We ran PBEsol+DMFT on Ca2RuCuO6 (R3) and found that its calculated VBM–CBM gap is 0.0 eV. We ran DFT-HSE06 on the (11-20) surface of Ti4InGeC2 (P-6m2) (6.2 Å slab) and found that its calculated VBM–CBM gap is 0.0 eV. We ran DFT-r2SCAN on the (11-20) surface of TlCdInBr6 (P312) (3.5 Å slab) and found that its calculated VBM–CBM gap is 3.9 eV. We ran HISS on Ir4Pt4Cu3Ni3 (P1) and found that its calculated VBM–CBM gap is 0.0 eV. We ran DFT-HSE06 on Zr5Se4 (I4/m) and found that its calculated VBM–CBM gap is 0.0 eV. We ran DFT-HSE06 on GdCuO2 (R-3m) and found that its calculated VBM–CBM gap is 3.7 eV. We ran DFT-HSE06 on ordered BaGeAs1.5P0.5 (C2) and found that its calculated VBM–CBM gap is 0.7 eV. When the (100) surface of LaRuPdSi2 (I-4m2) (6.2 Å slab) is calculated with DFT-HSE06, the calculated VBM–CBM gap is 0.0 eV.